Q: What does r2SCAN+rVV10 give for NbW3Se7Te [P3m1]?
A: The calculated electronic band gap is 0.00 eV.